Calculated properties

When the reaction [C4H9S]* + LaCp3 → C5H5* + [C4H9S]La(C5H5)2* (LaCp3 = tris(cyclopentadienyl)lanthanum) at a full inhibitor layer of butanethiol (bound by BuSH + OH* → C4H9S* + H2O; 3.3 per nm²) on a-HfO$_{2}$ with an OH site density of 6.7 sites/nm² (10 Pa gas pressure, 1.19 nm² cell) is calculated with transition-state theory on HSE06-D3(BJ)//r2SCAN+rVV10 (remark: not checked against measurements; an unconfirmed saddle; in the adsorbed product the ligand only bridges to the surface; one patch of a glass that a learned potential made; with estimated vibrations), the common logarithm of the rate coefficient for the reverse process (per second) at 250 °C is 7.9.